{"formula": "Gd2AuGe", "sg": "Amm2", "xc": "r²SCAN", "formation energy [eV per atom]": -0.9}
{"formula": "MgZr3Pd12", "sg": "P4/mmm", "xc": "r²SCAN", "net magnetic moment μ [μ_B/atom]": 0.0}
{"formula": "CaIr2O6", "sg": "P-31m", "case": "(0001) surface", "xc": "r²SCAN", "remark": "may be polar", "specific surface energy [J m⁻²]": 0.9}
{"formula": "TaPt3", "sg": "P63/mmc", "case": "(30-31) surface", "xc": "r²SCAN", "vacuum work function [eV]": 5.2}
{"formula": "Ag3ScCl6", "sg": "R-3", "xc": "r²SCAN+rVV10", "formation energy [eV per atom]": -1.4}
{"formula": "AsS2", "sg": "C2", "xc": "r²SCAN+rVV10", "cell volume per atom [Å^3/atom]": 23}
{"formula": "LaCuSn", "sg": "P63/mmc", "xc": "r²SCAN", "cell volume per atom [Å^3/atom]": 25}
{"formula": "VPt8", "sg": "I4/mmm", "xc": "r²SCAN", "remark": "the magnetic order is undecided", "net magnetic moment μ [μ_B/atom]": 0.0}
{"formula": "Ga2V3O8", "sg": "Cmce", "case": "(021) surface plane", "xc": "r²SCAN", "specific surface energy [J m⁻²]": 1.0}
{"formula": "Y2MoO6", "sg": "C2/c", "case": "interstitial P", "xc": "the study of a defect (r²SCAN, against HSE06's band edges, with one trapped carrier's self-interaction removed)", "formation energy of the defect with the Fermi level at mid-gap, under growth conditions that favour it [eV]": 0.96, "interstitial formation energy at mid-gap (elemental reference) [eV]": -2.19}
{"formula": "scheelite-type RbTcO4", "xc": "HSE06", "formation energy [eV per atom]": -1.7}
{"formula": "Zr6Tl2O", "sg": "Fm-3m", "xc": "r²SCAN", "theoretical bandgap energy [eV]": 0.1}